Computed values

Compound, Space group, Functional, Volume per atom [Å³/atom]
Y₄SeS₄, No. 12, PBEsol, 23.4